Calculated properties

A Ba dopant on a La site in orthorhombic KLaTi<sub>2</sub>O<sub>6</sub> (space group Imm2, No. 44) (1/4 substitution) was studied in WC (remark: doubtful), where its net spin magnetisation per cell equals 0.430 μB and its maximum atom-resolved spin moment equals 0.027 μB.